Calculated properties

CdGeN2 (P3m1) (at 3 GPa) was studied in PET-MAD-S 1.6 (machine-learned potential), where its atomic volume equals 13.2 Å³/atom.
Within PET-OMAD-S (machine-learned potential), Ge2SiN4 (Pm) is found to have an atomic volume of 11.7 Å³/atom.
YZnPO (R-3m) ((10-10)-plane biaxial strain: +0.8%) was studied in GGA-PBEsol, where its atomic volume equals 16.2 Å³/atom.
ordered AlIn0.5Ga0.5O3 (R3) (2 GPa) was studied in LAK, where its atomic volume equals 9.9 Å³/atom.
Zr2Mo5CrN8 (P2/m) (+1.2% biaxial strain in the (001) plane) was studied in PET-OMat-S (machine-learned potential), where its atomic volume equals 10.6 Å³/atom.
LaYTa2O8 (P2) ((010)-plane biaxial strain: +1%) was studied in MACE-MPA-0 (machine-learned potential), where its atomic volume equals 13.5 Å³/atom.
Mo2SSe3 (P3m1) was studied in PBE+D3(BJ), where its atomic volume equals 19.0 Å³/atom.
Within LAK, titanium monosilicide (Cmmm) is found to have an atomic volume of 14.7 Å³/atom.